| Formula | Space group | System | Method | Ground-state partial charge on gallium from Bader analysis [e] | Shift in the QTAIM atomic charge of Ga from its value in the defect-free crystal [e] |
|---|---|---|---|---|---|
| wurtzite GaN | P6₃mc, #186 | complex of arsenic substituting for nitrogen and fluorine substituting for nitrogen, charge +2, atom: Ga with 2 N at 1.87 Å, 1 As at 2.23 Å and 1 F at 2.28 Å, 2.2 Å from the defect | DFT-r2SCAN | 1.38 | -0.23 |